With HSE06, we obtain for the N-Hf pair (NO–HfAl) in corundum (Al2O3) (charge +1, spin 1/2, about C1 symmetry, nucleus: O with 3 Al at 1.85 to 2.02 Å and 1 Hf at 1.97 Å, 4.06 Å from the atom with the most spin) an isotropic ¹⁷O hyperfine constant A_iso of -4.83 MHz, a ¹⁷O dipolar hyperfine coupling T (A∥ = a_iso + 2T) of -2.94 MHz, a ¹⁷O C_Q of 2.19 MHz, a η_Q of 0.87, a local spin population from Voronoi analysis of 0.015 electrons and a site-projected net spin of s character (PAW sphere) of 0.001 electrons. With PBEsol on HSE06 geometries, we obtain for In on Zr's site in monoclinic ZrO2 [P21/c] (charge +1, spin 1, about C1 symmetry, nucleus: O with 3 Zr at 2.10 to 2.17 Å and 1 O at 2.32 Å, 5.07 Å from the atom with the most spin) (remark: a lower, rearranged state exists) an isotropic ¹⁷O hyperfine constant A_iso of -15.4 MHz, a ¹⁷O dipolar hyperfine coupling T (A∥ = a_iso + 2T) of -22.9 MHz, a ¹⁷O C_Q of -4.48 MHz and a local spin population from Voronoi analysis of 0.300 electrons. With PBEsol on HSE06 geometries, we obtain for Al on Hf's site next to S on O's site in monoclinic HfO2 [P21/c] (charge 0, spin 1/2, on the O site with 3 Hf at a mean 2.08 Å, about C1 symmetry, nucleus: O with 1 Al at 2.09 Å, 2 Hf at 2.10 to 2.11 Å and 1 S at 2.28 Å, 2.28 Å from the atom with the most spin) (remark: this charge is never the stable one) an isotropic ¹⁷O hyperfine constant A_iso of -52.0 MHz, a ¹⁷O dipolar hyperfine coupling T (A∥ = a_iso + 2T) of -47.8 MHz, a ¹⁷O C_Q of -3.71 MHz and a local spin population from Voronoi analysis of 0.301 electrons. With HSE06, we obtain for the Mg-Ge pair (MgGa–GeGa) in beta-Ga2O3 (charge +1, spin 1/2, on the Ga site with 4 O at a mean 1.84 Å and the Ga site with 6 O at a mean 2.00 Å, about C1 symmetry, nucleus: O with 3 Ga at 1.91 to 2.04 Å, 2.34 Å from the atom with the most spin) an isotropic ¹⁷O hyperfine constant A_iso of -71.2 MHz, a ¹⁷O dipolar hyperfine coupling T (A∥ = a_iso + 2T) of -62.4 MHz, a ¹⁷O C_Q of -2.32 MHz, a η_Q of 0.15, a local spin population from Voronoi analysis of 0.380 electrons and a site-projected net spin of s character (PAW sphere) of 0.011 electrons. Calculations on the Ta-La pair (TaHf–LaHf) in HfZrO4 [#7] (polar orthorhombic phase, Hf and Zr in alternate (001) planes, charge +1, spin 1/2, about C1 symmetry, nucleus: O with 2 Hf at 2.03 to 2.15 Å and 1 Zr at 2.16 Å, 4.55 Å from the atom with the most spin) with r2SCAN on HSE06 geometries (remark: a lower, rearranged state exists; in a test radical the isotropic part was over 25% off the all-electron value) yield an isotropic ¹⁷O hyperfine constant A_iso of -5.45 MHz and a ¹⁷O dipolar hyperfine coupling T (A∥ = a_iso + 2T) of -5.60 MHz. Calculations on a substitutional Ag impurity at the Ti site (AgTi) in rutile (TiO2) (charge -2, spin 1/2, about C2h symmetry, nucleus: O with 2 Ti at 1.81 to 1.85 Å and 1 Ag at 2.30 Å, 2.3 Å from the atom with the most spin, mean of 2 alike) with PBEsol on HSE06 geometries yield an isotropic ¹⁷O hyperfine constant A_iso of -3.61 MHz, a ¹⁷O dipolar hyperfine coupling T (A∥ = a_iso + 2T) of -5.47 MHz and a local spin population from Voronoi analysis of 0.032 electrons.